First-principles data

- orthorhombic InPt5Sc6 (Cmmm): r²SCAN 5p orbital population per In atom (occupied states) 2.7, In 5p-band center vs. EF (occupied states) -2.84 eV
- tetragonal Zn3MnSc4 (P4/mmm): r²SCAN Fermi-level DOS projected onto Sc 3d orbitals (per eV per Sc atom) 1.18, Fermi-level DOS projected onto Mn 3d orbitals (per eV per Mn atom) 1.05, Fermi-level DOS projected onto Zn 3d orbitals (per eV per Zn atom) 0.020